First-principles data

Formula & System & Method & Remark & Result \\
\hline
amorphous In-Ga-Zn-O (In:Ga:Zn = 2:1:2) & metal with a share of the trapped electrons at an O vacancy (charge 0) & HSE06 on r2SCAN geometries & such values missed their lab check; a learned potential made the glass; some sites may ionize in a larger cell & average absolute value of e²qQ/h (C_Q) for ⁶⁷Zn at 7 such sites occupied by zinc 23.3 MHz; unsigned ⁶⁷Zn QCC (C_Q), min. over 7 Zn sites 15.2 MHz; largest absolute ⁶⁷Zn quadrupole coupling constant C_Q among 7 sites occupied by Zn 37.0 MHz; 1σ spread in the magnitude of C_Q(⁶⁷Zn) across 7 Zn sites 7.3 MHz; average magnitude of C_Q(⁷¹Ga) over 11 such Ga sites 19.8 MHz; minimum absolute ⁷¹Ga quadrupolar coupling constant C_Q among 11 sites where that atom is Ga 12.1 MHz \\
non-crystalline Ga-Zn oxide of metal composition Ga:Zn = 1:5 & metal atom (of those within 4 Å) whose 1s level changes most at an O vacancy (charge +2) & HSE06 on r2SCAN geometries & such values missed their lab check; a learned potential made the glass; some sites include a lasting rearrangement of the glass & average absolute value of e²qQ/h (C_Q) for ⁶⁷Zn at 7 such sites occupied by zinc 50.0 MHz; unsigned ⁶⁷Zn QCC (C_Q), min. over 7 Zn sites 29.0 MHz; largest absolute ⁶⁷Zn quadrupole coupling constant C_Q among 7 sites occupied by Zn 58.4 MHz; 1σ spread in the magnitude of C_Q(⁶⁷Zn) across 7 Zn sites 9.6 MHz \\
am-InGaZnO$_{4}$ & nearest metal to an H on metal at an O vacancy holding two H (charge +2) & HSE06 on r2SCAN geometries & such values missed their lab check; a learned potential made the glass; some sites include a lasting rearrangement of the glass & average absolute value of e²qQ/h (C_Q) for ⁶⁷Zn at 5 such sites occupied by zinc 19.5 MHz; unsigned ⁶⁷Zn QCC (C_Q), min. over 5 Zn sites 13.6 MHz; largest absolute ⁶⁷Zn quadrupole coupling constant C_Q among 5 sites occupied by Zn 27.1 MHz; 1σ spread in the magnitude of C_Q(⁶⁷Zn) across 5 Zn sites 5.0 MHz; average magnitude of C_Q(⁷¹Ga) over 6 such Ga sites 15.7 MHz; minimum absolute ⁷¹Ga quadrupolar coupling constant C_Q among 6 sites where that atom is Ga 9.2 MHz \\
non-crystalline Ga-Zn oxide of metal composition Ga:Zn = 1:1 & metal with a share of the trapped electrons at an O vacancy holding one H (charge -1; with two electrons trapped on metals) & r²SCAN & such values missed their lab check; a learned potential made the glass; most sites are probably less stable than at charge +1 & average absolute value of e²qQ/h (C_Q) for ⁶⁷Zn at 4 such sites occupied by zinc 30.1 MHz; unsigned ⁶⁷Zn QCC (C_Q), min. over 4 Zn sites 20.4 MHz; largest absolute ⁶⁷Zn quadrupole coupling constant C_Q among 4 sites occupied by Zn 46.0 MHz; 1σ spread in the magnitude of C_Q(⁶⁷Zn) across 4 Zn sites 12.1 MHz; average magnitude of C_Q(⁷¹Ga) over 8 such Ga sites 23.7 MHz; minimum absolute ⁷¹Ga quadrupolar coupling constant C_Q among 8 sites where that atom is Ga 15.7 MHz \\